First-principles data

tetragonal Mg3Au5 (P4/mmm) by r²SCAN -> Re ε_r at 633 nm wavelength -20, optical dielectric constant (imaginary part, 633 nm) 10
tetragonal Zr3Zn2In (P4/mmm) by r²SCAN -> Re ε_r at 633 nm wavelength 0.73, optical dielectric constant (imaginary part, 633 nm) 18